Calculated properties

Crystal  System  Theory  Remark  Result
amorphous Al2O3 with 7.2 OH per nm²  reaction O-[C3H9Si]* + HfCl4 → O-HfCl3* + [C3H9Si]Cl at a full inhibitor layer of (dimethylamino)trimethylsilane (bound by SiMe3(NMe2) + H* → SiC3H9* + C2H7N; 2.7 per nm²), 1.11 nm² cell  r2SCAN+rVV10  one patch of a glass that a learned potential made; the slab has a lower form  reacting Si-Cl distance at the transition state 2.46 Å; reacting Hf-O distance at the transition state 2.06 Å; reacting Si-O distance at the transition state 1.96 Å; reacting Hf-Cl distance at the transition state 2.47 Å
Cu2O(100) with 5.6 bridging OH per nm² (a model of copper's native oxide)  reaction O-[C3H9Si]* + HfCl4 → O-HfCl3* + [C3H9Si]Cl at a full inhibitor layer of (dimethylamino)trimethylsilane (bound by SiMe3(NMe2) + H* → SiC3H9* + C2H7N; 2.8 per nm²), 1.43 nm² cell  r2SCAN+rVV10  -  reacting Si-Cl distance at the transition state 2.30 Å; reacting Hf-O distance at the transition state 1.94 Å; reacting Si-O distance at the transition state 2.26 Å; reacting Hf-Cl distance at the transition state 2.55 Å
(0001) surface of β-Si₃N₄ with 6.0 OH and 6.0 NH groups per square nanometre  reaction O-[C3H9Si]* + MoCl5 → O-MoCl4* + [C3H9Si]Cl at a full inhibitor layer of (dimethylamino)trimethylsilane (bound by SiMe3(NMe2) + H* → SiC3H9* + C2H7N; 2.0 per nm²), less one molecule per cell,, 1.50 nm² cell  r2SCAN+rVV10  an unconfirmed saddle; the slab has a lower form  reacting Si-Cl distance at the transition state 2.24 Å; reacting Mo-O distance at the transition state 5.67 Å; reacting Si-O distance at the transition state 2.84 Å; reacting Mo-Cl distance at the transition state 2.62 Å
amorphous SiO2 with 4.1 OH per nm²  reaction O-[C5H15N2Si]* + HfCl4 → O-HfCl3* + [C5H15N2Si]Cl at a full inhibitor layer of tris(dimethylamino)(methyl)silane (bound by SiMe(NMe2)3 + H* → SiC5H15N2* + C2H7N; 1.4 per nm²), less one molecule per cell,, 1.45 nm² cell  r2SCAN+rVV10  one patch of a glass that a learned potential made; the slab has a lower form  reacting Si-Cl distance at the transition state 2.32 Å; reacting Hf-O distance at the transition state 2.19 Å; reacting Si-O distance at the transition state 1.95 Å; reacting Hf-Cl distance at the transition state 2.61 Å